Compound  Symmetry  Case  Method  Remark  Result
In7AlP7As  Pm  +1% biaxial strain in the (001) plane  MACE-MPA-0 (machine-learned potential)  -  E_strain 2.206 meV atom⁻¹; mean in-plane stress (negative in compression) 1.335 GPa
ZnGeN2  R3m  +1% [0001] uniaxial strain  PBEsol  -  E_strain 0.929 meV atom⁻¹; longitudinal stress in uniaxial tension (+) or compression (−) 2.801 GPa
HfSiO4  F-43m  -2.25% biaxial strain in the (001) plane, other dimensions held  PBE  -  E_strain 18.14 meV atom⁻¹; mean in-plane stress (negative in compression) -5.547 GPa
W2MoSi4Ge2  C2  -2.4% equibiaxial strain in (001)  PBE  -  E_strain 20.24 meV atom⁻¹; mean in-plane stress (negative in compression) -9.903 GPa
Cd2AsCl  P3m1  +2% equibiaxial strain in (0001)  PET-OMat-S (machine-learned potential)  -  E_strain 5.703 meV atom⁻¹; mean in-plane stress (negative in compression) 1.400 GPa
Al4PAs3  Cm  under biaxial strain of -2.25% in the (001) plane, other dimensions fixed  GFN1-xTB (tight binding)  -  E_strain 11.36 meV atom⁻¹; mean in-plane stress (negative in compression) -3.947 GPa
Fe-Pt-Ni compound Fe3Pt2Ni3  Pmmm  shear strain of +3% between the [100] and [010] directions  PET-OMat-S (machine-learned potential)  -  E_strain 4.236 meV atom⁻¹; shearing stress 3.631 GPa
B2 NiAl  Pm-3m  -1% [110] uniaxial strain  EAM (force field)  -  E_strain 0.564 meV atom⁻¹; longitudinal stress in uniaxial tension (+) or compression (−) -1.577 GPa
monoclinic ZrO2  P2_1/c  under biaxial strain of +3% in the (001) plane, other dimensions fixed  PET-OMAD-S (machine-learned potential)  -  E_strain 30.11 meV atom⁻¹; mean in-plane stress (negative in compression) 12.79 GPa
alpha-Si3N4  -  -1% equibiaxial strain in (10-10)  SevenNet-0 (machine-learned potential)  -  E_strain 3.016 meV atom⁻¹; mean in-plane stress (negative in compression) -4.586 GPa
CoNiSi2 (cobalt nickel silicide)  Pmn2_1  -1.5% equibiaxial strain in (100)  SevenNet-l3i5 (machine-learned potential)  doubtful: it relaxed to a cell whose proportions differ from the given one's by over 8%  E_strain 1.160 meV atom⁻¹; mean in-plane stress (negative in compression) -0.974 GPa
hexagonal close-packed Ni  -  under biaxial strain of -2.4% in the (11-20) plane, other dimensions fixed  ADP (force field)  -  E_strain 14.48 meV atom⁻¹; mean in-plane stress (negative in compression) -9.225 GPa
hcp Al  P6_3/mmc  shear strain of +3% between the [1-100] and [11-20] directions  PBEsol  -  E_strain 1.201 meV atom⁻¹; shearing stress 0.978 GPa
wurtzite BeSe  P63mc  +3% biaxial strain in the (0001) plane  PBEsol  -  E_strain 16.71 meV atom⁻¹; mean in-plane stress (negative in compression) 5.070 GPa
Cs2CuF6 (cesium copper fluoride)  Fm-3m  -1.5% equibiaxial strain in (001)  PET-OMat-S (machine-learned potential)  -  E_strain -0.256 meV atom⁻¹; mean in-plane stress (negative in compression) -0.025 GPa
In5GaTe2Se4  -  ultrathin sheet, +3% in-plane biaxial strain  PBEsol  -  E_strain 11.26 meV atom⁻¹; average in-plane stress (tensile positive) 1.776 N/m; reciprocal of the direction-averaged inverse hole effective mass 2.665 mₑ
Zn3S2Se  Cm  -2.4% [100] uniaxial strain, lateral dimensions fixed  PET-MAD-S 1.6 (machine-learned potential)  -  E_strain 4.617 meV atom⁻¹; longitudinal stress in uniaxial tension (+) or compression (−) -2.999 GPa
Ga2PAs  P3m1  -1.5% equibiaxial strain in (0001)  GFN1-xTB (tight binding)  -  E_strain 4.857 meV atom⁻¹; mean in-plane stress (negative in compression) -2.300 GPa
Mg3ZnSi2O8  R-3m  +1.6% equibiaxial strain in (0001)  SevenNet-0 (machine-learned potential)  -  E_strain 5.485 meV atom⁻¹; mean in-plane stress (negative in compression) 5.487 GPa
Sc2TaNbO8  P2  -0.75% uniaxial strain along [001]  r2SCAN  -  E_strain 0.470 meV atom⁻¹; longitudinal stress in uniaxial tension (+) or compression (−) -1.669 GPa
Lu2TaNbO8  P2  -1.2% biaxial strain in the (010) plane  PBE  doubtful  E_strain 3.602 meV atom⁻¹
TiNbN2 (titanium niobium nitride)  C2/m  +1.5% [010] uniaxial strain  PET-MAD-S 1.6 (machine-learned potential)  -  E_strain 1.970 meV atom⁻¹; longitudinal stress in uniaxial tension (+) or compression (−) 4.217 GPa
Zr4CN3  Pm-3m  +2.4% biaxial strain in the (001) plane  PET-MAD-S 1.6 (machine-learned potential)  -  E_strain 21.93 meV atom⁻¹; mean in-plane stress (negative in compression) 11.29 GPa
Al3GaP4 (aluminum gallium phosphide)  Cm  +3.6% [010] uniaxial strain  PET-MAD-S 1.6 (machine-learned potential)  -  E_strain 10.10 meV atom⁻¹; longitudinal stress in uniaxial tension (+) or compression (−) 4.395 GPa